* SnO2 (rutile, P4₂/mnm, clean (110) surface), reaction Sn* + 4 iPrOH(g) → Sn vacancy holding 4 H + Sn(OiPr)4(g) at a top Sn atom (originally bonded to 5 O), cell area 1.29 nm²: HSE06-D3(BJ)//r²SCAN+rVV10 (remark: r2SCAN+rVV10 missed its lab check on which materials etch; sensitive to the slab's thickness) ΔE_rxn per atom removed (overall reaction) -0.36 eV
* one HCl molecule on free-standing monolayer h-BN with a triangular 16-atom hole (ten B and six N) whose 12 rim atoms are replaced by O, side-asymmetric relaxed defect, upper side defined by convention: HSE06-D3(BJ) on r²SCAN+rVV10 geometries (remark: r2SCAN+rVV10 missed its lab check on the few such cases measured; partly strain, at r2SCAN+rVV10's lattice constant; only a gas that has settled in a well meets a barrier) ΔETS for permeation (vs. free gas) -0.215 eV
* bare, distorted (100) surface of cubic TaN, O atom (bonded to C, and to Ta of the surface; one of 4 alike) of intact adsorbed dicobalt hexacarbonyl tert-butylacetylene, θ = 0.65 nm⁻²: RPBE ΔSCF on r²SCAN+rVV10 geometries (remark: its lab check passed, but had no case like this; the thin slab distorts; the surface is metastable, as it has a lower form; a lower magnetic state wasn't used; partly dissociated, with a bond stretched by over 18%; the slab is probably too thin, so it may be 0.4 eV off) O 1s core-level binding energy relative to EF (calibrated against one experimental peak) 531.96 eV
* excess Ir atom in non-crystalline TiSi2O6, 0 charge state, average over supercells: r²SCAN+rVV10 on r²SCAN geometries (remark: not checked against measurements; a learned potential made the glass) migration energy barrier to a distance of 10 Å, referenced to the lowest site 1.84 eV
* ZrHfO4 (space group Pc), complex of tantalum replacing hafnium and fluorine replacing oxygen, polar orthorhombic phase, Hf and Zr in alternate (001) planes, charge -1, spin 1/2, on the O site with 2 Hf and 2 Zr at a mean 2.19 Å, about C1 symmetry, nucleus: F with 2 Zr at 2.16 to 2.33 Å, 1 Hf at 2.21 Å and 1 O at 2.47 Å, part of the defect, 3.08 Å from the atom with the most spin: HSE06 hybrid DFT (remark: this charge is never the stable one; in a test radical the isotropic part was over 25% off the all-electron value) ¹⁹F principal hyperfine coupling constant (smallest in magnitude) 14.1 MHz, principal value of A(¹⁹F) with the second-largest magnitude 14.2 MHz, ¹⁹F principal hyperfine coupling constant (largest in magnitude) 25.0 MHz, AFC^core(¹⁹F) -1.03 MHz
* wurtzite GaN (space group P63mc), sodium interstitial, 1E20 defects/cc, defect charge +1, free-carrier scattering off: PBEsol (partly with r²SCAN force constants) + T-matrix and Boltzmann transport (remark: the same calculation in r2SCAN missed its lab check on dopants that give free carriers; the defect's scattering is probably a little low) in-plane (⊥ c) lattice thermal conductivity at 300 K 137 W/m-K, lattice contribution to the thermal conductivity in the c direction at 300 K 130 W/m-K
* bare tetragonal SrTiO3(001), TiO2-ended, ordered monolayer of the thiol C10H5F17S (R-SH → RS* + H*, R = 1H,1H,2H,2H-perfluorodecyl, H* on a surface anion), molecular coverage 1.65 nm⁻², 1 per periodic cell: r²SCAN+rVV10 on rev-vdW-DF2 geometries (remark: this kind of calculation missed its lab check; such changes were mostly too negative) WF shift vs. uncoated substrate (flat-band vacuum-level step) 0.31 eV
* wurtzite AlN (space group P63mc), Li on Al's site next to Li on Al's site, in its lowest form at each charge: HSE06 hybrid DFT (remark: the pair may not be bound; not checked against measurements) change in defect formation energy at -1.5% volumetric strain under hydrostatic deformation, charge state -3, Fermi level at the VBM 151 meV, change in defect formation energy at +1.5% volumetric strain under hydrostatic deformation, charge state -3, Fermi level at the VBM -168 meV, change in defect formation energy at -2% biaxial strain in the (001) plane for charge state -3, with the Fermi level at the VBM 930 meV, change in defect formation energy at +2% biaxial strain in the (001) plane for charge state -3, with the Fermi level at the VBM -1102 meV, formation enthalpy change of the defect in charge state -3 with uniaxial loading along [100] to -1% strain, preferred orientation, Fermi energy at the valence-band edge 185 meV, formation enthalpy change of the defect in charge state -3 with uniaxial loading along [100] to +1% strain, preferred orientation, Fermi energy at the valence-band edge -200 meV